At the rev-vdW-DF2 level, SrRuFeO6 (P-31m) (remark: not the ground state; doubtful: it includes the strain energy of another functional's geometry) shows an energy relative to the P312 ordering of -14.57 meV/atom. At the DFT (LDA) level, SrSbAsO6 (P-31m) shows an energy relative to the P312 ordering of 24.14 meV/atom. At the DFT-r2SCAN level, CsCaBiBr6 (P-31c) shows an energy relative to the P312 ordering of -0.055 meV/atom. At the DFT-PBEsol level, La1 O6 Pt1 Sb1 (P-31c, trigonal) shows an energy relative to the P312 ordering of -0.177 meV/atom. According to LAK, AcMnTeO6 (P-31c) (remark: doubtful: it includes the strain energy of another functional's geometry) has an energy relative to the P312 ordering of -0.531 meV/atom. At the vdW-DF-cx level, O6 Sb1 Y1 Zr1 (P-31c, trigonal) (remark: doubtful: it includes the strain energy of another functional's geometry) shows an energy relative to the P312 ordering of -2.339 meV/atom. At the vdW-DF level, Pt1 Se6 Sn1 Ti1 (P-31c, trigonal) (remark: doubtful: it includes the strain energy of another functional's geometry) shows an energy relative to the P312 ordering of -1.194 meV/atom. According to PBEsol0, Br6 Ca1 Rb1 Sb1 (P-31c, trigonal) (remark: doubtful: it includes the strain energy of another functional's geometry) has an energy relative to the P312 ordering of -0.264 meV/atom. According to DFT-PBEsol, K1 Mo1 O6 Os1 (P-31m, trigonal) (remark: doubtful) has an energy relative to the P312 ordering of -30.95 meV/atom. According to DFT (LDA), Cu1 I1 O6 Sr1 (P-31m, trigonal) (remark: doubtful: it includes the strain energy of another functional's geometry) has an energy relative to the P312 ordering of 203.0 meV/atom. According to DFT-PBEsol, Co1 Ir1 O6 Pb1 (P-31m, trigonal) (remark: doubtful) has an energy relative to the P312 ordering of 48.09 meV/atom. At the DFT (LDA) level, Co1 O6 Ru1 Sr1 (P-31m, trigonal) (remark: doubtful: it includes the strain energy of another functional's geometry) shows an energy relative to the P312 ordering of 65.13 meV/atom.